Computed values

Calculations on a lattice Mo atom given an initial recoil energy in MoS2 (molybdenum disulfide) (2H, 6-fold S-coordinated, 150 atoms at 0 K, r2SCAN+rVV10 cell, knock-on direction ~3° off [10-10], 65° off a bond direction, 1.4 Å miss distance to the Mo atom 2.8 Å downstream, E_PKA = 51.4 eV, one trajectory) with r2SCAN molecular dynamics yield a number of surviving Mo vacancies of 1, a number of surviving S vacancies of 0.00, a final count of defect atoms (interstitials + shifted atoms + antisites) of 1, a number of atoms relocated to another lattice site of their own species of 0.00 and a distance between the initial and final positions of the primary knock-on atom (PKA) of 4.2 Å.